Computed values

When C-site Si near the boundary between SiO2 and polar-face 4H-SiC (SiO2 on C-face 4H-SiC(000-1), interface 2, 5.8 Å deep in the 4H-SiC, site with 4 Si neighbours) is calculated with HSE06 (remark: one site in one model; this method missed its lab check), the vertical (+1 → 0) level relative to the valence band maximum of 4H-SiC is 0.70 eV, the Franck-Condon relaxation energy in charge state 0 after the vertical transition from +1 is 0.38 eV, the vertical (0 → +1) level relative to the valence band maximum of 4H-SiC is 0.04 eV, the Franck-Condon relaxation energy in charge state +1 after the vertical transition from 0 is 0.29 eV and the 1D configuration coordinate offset ΔQ, charge states +1/0 is 0.9 amu^½ Å.